Simulation summary

ordered Ba<sub>0.5</sub>Sr<sub>0.5</sub>VO<sub>3</sub> [P-6m2, #187], spins ferromagnetic / GGA-PBEsol / magnetic moment per atom: 0.04 μB/atom
CoNi3B2 [Fmm2], +2% uniaxial strain along [001] / WC / magnetic moment per atom: 0.11 μB/atom
NiAg [R-3m, #166] / GGA-PBE (remark: doubtful) / magnetic moment per atom: 0.18 μB/atom
Fe<sub>6</sub>PtPd [P4/mmm, #123], +1.2% shear strain between [100] and [001] / GGA-PBEsol / magnetic moment per atom: 2.07 μB/atom